Calculated properties

[GGA-PBEsol] Mg2V2O7 (C2/m), (1 1 0) face, 5.0 Å film: calculated band gap = 2.8 eV